Simulation summary

r2SCAN+rVV10 run on a-InGaZnO₄ surface at a coverage of 6.9 OH/nm², loss peak (mostly the C-C stretch of CH3 bonded to C) in the infrared difference spectrum (after less before, reacting groups only, field normal to the surface, 20 cm-1 line width) of the step O-H* + O-SiH2(NHtBu)* → (O)2SiH2* + tBuNH2 (earlier: SiH2(NHtBu)2 binds at O-H and loses NHtBu as tBuNH2), 1.2 nm² supercell (remark: not checked against measurements; one small patch, and a learned potential made the glass; the product may have lower forms) finished: infrared intensity lost (per cell, as that of one line of the same height) = 21 km/mol